First-principles data

compound  case  method  outward normal displacement Δz of MoF at 15.34 fs [Å]  outward normal displacement Δz of MoF at 31.83 fs [Å]  outward normal displacement Δz of MoF at 50.34 fs [Å]  outward normal displacement Δz of MoF at 73.02 fs [Å]  outward normal displacement Δz of MoF at 99.17 fs [Å]  outward normal displacement Δz of MoF at 127.81 fs [Å]
(100) surface of molybdenum, initially bare, with 1.3 fluorine atoms added per square nanometer  recoil ejection of MoF from the surface, 7.926 eV outward recoil normal to the surface applied to all of MoF including shared ligands, one trajectory, 9 Mo-Mo and 1 F-Mo bonds to the surface, Mo 1.69 Å below the highest atom, A = 0.79 nm², T = 0 K  r2SCAN molecular dynamics  0.54  1.05  1.54  2.06  2.56  3.01